Simulation summary

| Formula | Space group | Case | Method | Remark | Result |
|---|---|---|---|---|---|
| ZrHf2Se4Te2 | Cm, monoclinic | - | rev-vdW-DF2 | - | DOS within ~0.2 eV of E_F 0.167 states/eV per atom |
| La2Mg3Ba | P4/mmm, tetragonal | neutral oxygen interstitial (O(i)), pure-element reservoirs, 24-atom supercell | r²SCAN | - | formation energy -5.30 eV |
| Mo2W3Ta3 | Immm, orthorhombic | - | GGA-PBEsol | - | elastic-constant Debye temperature T_D 349.0 K |
| Ga4PBi2Sb | P-42m, tetragonal | - | rMS-RPBEl | - | atomic volume 28.4 Å³ per atom |
| W3Nb4 | R-3m, rhombohedral | - | DFT-LDA | - | DOS within ~0.4 eV of E_F 0.854 states/eV per atom |
| BaTeSe2 | C2/c | - | r²SCAN | - | bulk modulus B 16 GPa |
| cubic dimagnesium silicide | - | nickel at the magnesium position (Ni(Mg)), 1-in-16 replacement | GGA-PBEsol | - | unit-cell parameter a 6.257 Å; average of the 4 shortest interatomic distances from the doping site 2.541 Å; volume change per atom -3.231 % |
| Sc3AsTe | P21/m, monoclinic | (010)-oriented surface, 7.9 Å thick layer | HSE | doubtful: it includes the strain energy of another functional's geometry | surface energy γ 1.20 J/m² |
| Sn4PtS8Se2 | Cm | sheet, 2 layers | rVV10 | - | cleavage energy E_cl 0.38 J/m² |
| Y3CuGeSe7 | P63 | Mn substituting for Cu, 1 in 4 | HSE | - | theoretical width of the largest electronic gap close to E_F 1.301 eV; theoretical energy separation between the highest filled and lowest empty states 0.224 eV; total spin magnetic moment of the cell 4 μB; largest on-site spin moment 4.457 μB |
| SnNi5As2 | Immm, orthorhombic | (001)-oriented surface, 11.1 Å thick layer | WC | doubtful: it includes the strain energy of another functional's geometry | surface energy γ 1.43 J/m² |
| Sr8Ag | I4/mmm | (001) surface, 6.6 Å film | HISS | doubtful: the k-mesh, or the interpolation on it, may be too coarse | workfunction 2.59 eV |
| dimagnesium tricarbide (Mg2C3) | C2/m, monoclinic | - | HSE | - | theoretical width of the largest electronic gap close to E_F 2.325 eV; theoretical energy separation between the highest filled and lowest empty states 2.325 eV |
| Au4PdSc | C2/m, monoclinic | (010)-oriented surface, 17.3 Å thick layer | HSE | - | DOS within ~0.2 eV of E_F 0.341 states/eV per atom |
| VNb3 | Fm-3m, cubic | (110)-oriented surface, 6.8 Å thick layer | r²SCAN | - | workfunction 4.69 eV |
| Pb2NaO6I | P21/c, monoclinic | chlorine at the oxygen position (Cl(O)) (site 1 of 3), 1-in-24 replacement | r²SCAN | - | substitutional energy 1.90 eV |
| Cs3HSe2O8 phase III | - | phosphorus at the oxygen position (P(O)) (site 2 of 3), 12.5% P doping | WC | - | theoretical energy separation between the highest filled and lowest empty states 0.783 eV |
| Ga2Zn2Y | P4/nmm, tetragonal | (100)-oriented surface, 6.1 Å thick layer | HSE | doubtful: the cells may differ in a second way, such as a distortion that only some of them made, so their differences needn't come from the stated change | DOS within ~0.2 eV of E_F 0.248 states/eV per atom |
| ZnY3N | Cmcm, orthorhombic | (100)-oriented surface, 7.0 Å thick layer | HSE | doubtful: it includes the strain energy of another functional's geometry | surface energy γ 1.08 J/m² |
| VMnCoSi | F-43m | (110) surface, 7.9 Å film | vdW-DF | - | DOS within ~0.2 eV of E_F 0.722 states/eV per atom; spin polarization near E_F 0.08 %; largest on-site spin moment 0.450 μB |
| Pd2BaGe | P63/mmc, hexagonal | neutral palladium vacancy (V(Pd)), pure-element reservoirs, 32-atom supercell | GGA-PBEsol | - | formation energy 0.95 eV |
| inverse Heusler CoFe2Si | - | (110)-oriented surface, 7.8 Å thick layer | BEEF-vdW | - | magnetization M 1.37 μB per atom |
| Sr2ZnNBi | P21/m, monoclinic | (010)-oriented surface, 8.4 Å thick layer | GGA-PBEsol | - | surface energy γ 0.76 J/m² |
| Al4GaAs2Sb3 | I-4m2, tetragonal | - | GGA-PBEsol | - | direction-averaged hole mass m_h (harmonic mean) 0.166 mₑ; shear modulus (VRH average) 32.34 GPa; aggregate Young's modulus Y (VRH) 82.08 GPa; C11 108.6 GPa; C12 24.73 GPa |